Simulation summary

formula & system & functional & remark & O K-edge peak absorption cross section (single peak) [Mb] \\
\hline
amorphous form of InGaZnO₄ & O atom (neighbours Ga at 1.85 Å (which has 4 O), Ga at 1.89 Å (4 O), Zn at 1.93 Å (4 O)), quenched, defect-free, sample ID 5, 1 eV broadening applied, energy calibrant: measured ZnO peak & LAK with a full core hole on r2SCAN geometries & not checked against measurements; a learned potential made the glass & 1.25 \\